DFT results

Calculations on tetragonal B4P2AsSb [P-4m2] with PBEsol yield a ΔEf of -0.04 eV per atom.